LDA gives a neutral missing Pt atom (V_Pt) (next to 4 S and 2 Se) in monoclinic Pt3 S2 Se4 (space group C2/m, #12) (27-atom cell, from the pure elements) (remark: doubtful: it includes the strain energy of another functional's geometry) a defect formation enthalpy ΔHf of 3.07 eV.
PBE+D3(BJ) gives neutral W on the Nb site (W_Nb) in trigonal Nb1 S2 Te2 W1 (space group P3m1, #156) (24-atom cell, from the pure elements) a defect formation enthalpy ΔHf of 0.91 eV.
LDA gives a (110) slab of cubic Co1 Nb1 Pb1 (space group F-43m, #216) (8.5 Å film) (remark: doubtful: it includes the strain energy of another functional's geometry) an E_surf of 2.11 J/m².
PBE predicts that neutral Nb on the Ta site (Nb_Ta) in hexagonal N5 Nb3 Ta2 (space group P-6m2, #187) (40-atom cell, from the pure elements) has a defect formation enthalpy ΔHf of -0.01 eV.
PBEsol gives a (11-20) slab of trigonal Se1 Te1 Zn2 (space group P3m1, #156) (6.2 Å film) a computed direct gap Eg,dir of 2.141 eV. In the lab, bulk ZnSe0.5Te0.5 (alloy, F-43m) shows a band gap of 2.3 eV.
PBE gives a (010) slab of monoclinic Al1 Ga1 In1 P3 (space group Cm, #8) (6.0 Å film) an E_surf of 0.77 J/m².
HSE06@PBE predicts that a (001) slab of monoclinic Ge4 Si1 (space group C2/m, #12) (11.0 Å film, hydrogen-capped) has an ionization potential of 5.11 eV.
LDA predicts that a (010) slab of monoclinic Co1 Ge1 Ni1 Si1 (space group P21/m, #11) (9.8 Å film) has a workfunction of 4.63 eV.